Calculated properties

* bare Ru(0001) surface relative to amorphous SiO$_2$ with 4.1 OH nm⁻², initial uptake of tricarbonyl(trimethylenemethane)ruthenium after the inhibitor iodoethane (100 Pa; a full layer wherever it stays), at 10 Pa precursor: transition-state theory on optB88-vdW//r2SCAN+rVV10 (no better than guessing on published processes) (remark: r2SCAN+rVV10 missed its lab check on sticking probabilities; first steps on ideal surfaces, not a film's selectivity; one patch of a glass that a learned potential made; the reference surface relaxed to a lower form; the slab has a lower form; this approach missed its lab check on selectivity; uptake on Ru(0001) is rough) log10(R_Ru(0001)/R_SiO$_2$) for uptake at 150 °C -6.0